Simulation summary

Te2O5 in P21, (001)-oriented surface / r²SCAN / IP 7.4 eV
Li4IrO5 in I4/m, (110)-oriented surface / r²SCAN / IP 5.2 eV